Calculated properties

Formula & Symmetry & Case & Method & Remark & Result \\
\hline
ordered CaSn0.75Ge0.25N2 & R-3m, no. 166 & In_Sn, 1 in 6 & DFT-PBEsol & doubtful & net spin moment of the cell 0.375 μB; largest spin moment on one atom 0.056 μB \\
CsCaN3O6 & R3 & neutral Ca vacancy, 44-atom cell & TASK & - & net spin moment of the cell 2 μB; largest spin moment on one atom 0.194 μB \\
YSc3In2N6 & C2, no. 5 & neutral V_Sc (site 2 of 3), 36-atom cell & DFT-PBEsol & doubtful: the moment doesn't fit the electron count, so bands are partly filled on this k-mesh & net spin moment of the cell 2.603 μB; largest spin moment on one atom 0.274 μB \\
beta-cobalt & - & Pb_Co, 1 in 27 & DFT-HSE06 & doubtful & net spin moment of the cell 47.99 μB \\
GdMnGe2O7 & Cmme, no. 67 & neutral Gd_Mn, 44-atom cell & DFT-PBEsol & - & net spin moment of the cell 47 μB; largest spin moment on one atom 6.884 μB \\
GaSF & - & I substituting for S in a sheet, 1 in 12 & HISS & doubtful & net spin moment of the cell 1 μB \\
ordered Cd0.2Hg0.4Zn0.4Se & Cm, no. 8 & Mn_Zn (site 1 of 2), 1 in 6 & DFT-r2SCAN & - & net spin moment of the cell 5 μB; largest spin moment on one atom 4.441 μB \\
NiCO5 & P1, no. 1 & neutral O_i, 35-atom cell & r2SCAN+rVV10 & doubtful: a missing or small moment may come from starting with too little spin, or none & net spin moment of the cell 10 μB \\
ordered Hg0.25Zn0.75S0.75Te0.25 & P3m1, no. 156 & P_S (next to 3 Hg and 1 Zn), 1 in 12 & DFT-r2SCAN & doubtful: the moment doesn't fit the electron count, so bands are partly filled on this k-mesh & net spin moment of the cell 0.556 μB; largest spin moment on one atom 0.063 μB \\
trirutile nickel tantalate & - & Sn_Ta, 1 in 8 & OFR2 & - & net spin moment of the cell 7 μB; largest spin moment on one atom 1.598 μB \\
Mg3GaAlN4 & Cc & neutral Mg vacancy (site 1 of 3), 36-atom cell & BEEF-vdW & doubtful: the moment doesn't fit the electron count, so bands are partly filled on this k-mesh & net spin moment of the cell 0.742 μB; largest spin moment on one atom 0.102 μB \\
hexagonal chromium disilicide & - & Te_Si, 1 in 18 & r2SCAN+rVV10 & - & net spin moment of the cell 2 μB; largest spin moment on one atom 0.670 μB \\
BeAl2SiN4 & I-42m, no. 121 & Cd_Al, 1 in 16 & DFT-PBEsol & - & net spin moment of the cell 1 μB; largest spin moment on one atom 0.115 μB \\
GaAl5P2As4 & P3m1, no. 156 & neutral Al_P (next to 4 Al), 48-atom cell & v2-sregTM & doubtful & net spin moment of the cell 0.222 μB; largest spin moment on one atom 0.020 μB \\
Fr2BeSe2 & Ibam, no. 72 & Cu_Be, 1 in 6 & r2SCAN+D3(BJ) & - & net spin moment of the cell 1 μB; largest spin moment on one atom 0.349 μB \\
MgAl2O4 & Cmcm & Pd substituting for Al, 1 in 12 & DFT-r2SCAN & - & net spin moment of the cell 1 μB; largest spin moment on one atom 0.601 μB \\
Cs2MoOBr5 & I4mm, no. 107 & N_O, 1 in 4 & DFT (LDA) & doubtful: the moment doesn't fit the electron count, so bands are partly filled on this k-mesh & net spin moment of the cell 2.814 μB; largest spin moment on one atom 0.857 μB \\
ScZnCrO4 & Imma, no. 74 & S_O (next to 2 Cr, 1 Sc and 1 Zn), 1 in 16 & DFT-r2SCAN & - & net spin moment of the cell 0.000 μB; largest spin moment on one atom 2.802 μB \\
CsTlZn2Sb2 & P-3m1 & neutral Zn-on-Sb antisite, 24-atom cell & SCAN+rVV10 & doubtful: the moment doesn't fit the electron count, so bands are partly filled on this k-mesh & net spin moment of the cell 0.889 μB; largest spin moment on one atom 0.069 μB \\
IGZO & R3m, no. 160 & Na_In, 1 in 7 & DFT-r2SCAN & - & net spin moment of the cell 2 μB; largest spin moment on one atom 0.183 μB \\
β-NaFeO2-type magnesium silicon nitride & - & Au_Si, 12.5% Au & DFT-PBEsol & - & net spin moment of the cell 3 μB; largest spin moment on one atom 0.635 μB \\
Ga2S2Te & I4_1md, no. 109 & Ta_Ga, 1 in 16 & MS-B86bl & - & net spin moment of the cell 2 μB; largest spin moment on one atom 1.144 μB \\
CrIn2SbO8 & Cmmm, no. 65 & S_O (next to 1 Cr), 1 in 16 & DFT-r2SCAN & - & net spin moment of the cell 2 μB; largest spin moment on one atom 1.428 μB \\
Cd4MnSe4Te & I-4, no. 82 & As_Te, 1 in 4 & r2SCAN+rVV10 & - & net spin moment of the cell 19 μB; largest spin moment on one atom 4.395 μB \\
RbLiSiF6 & P312, no. 149 & neutral F_i, 27-atom cell & v2-sregTM & - & net spin moment of the cell 1 μB; largest spin moment on one atom 0.698 μB \\
SrCuBi & P6_3/mmc, no. 194 & Co_Cu, 1 in 8 & DFT-r2SCAN & doubtful: the moment doesn't fit the electron count, so bands are partly filled on this k-mesh & net spin moment of the cell 1.778 μB; largest spin moment on one atom 1.851 μB \\
AgBC4N4 & P-43m & Ti substituting for Ag, 1 in 4 & rev-vdW-DF2 & - & net spin moment of the cell 0.999 μB; largest spin moment on one atom 0.672 μB \\
potassium magnesium chloride & P4/mbm, no. 127 & neutral V_Cl (2-fold site), 40-atom cell & r2SCAN+rVV10 & - & net spin moment of the cell 1 μB; largest spin moment on one atom 0.057 μB \\
Cs2PtH4 & P4_2/mnm, no. 136 & Ag_Pt, 1 in 4 & TASK & - & net spin moment of the cell 1.002 μB; largest spin moment on one atom 0.221 μB \\
Ba3MnNb2O9 & P-3m1 & neutral O vacancy (next to 2 Nb), 30-atom cell & r2SCAN+rVV10 & - & net spin moment of the cell 10 μB; largest spin moment on one atom 4.236 μB \\
TaCrAlC & P-6m2, no. 187 & neutral V_Cr, 32-atom cell & DFT-PBEsol & doubtful & net spin moment of the cell 0.000 μB \\
Lu2SiO5 & P21/c & Ga substituting for Si, 1 in 4 & DFT-r2SCAN & - & net spin moment of the cell 1 μB; largest spin moment on one atom 0.476 μB \\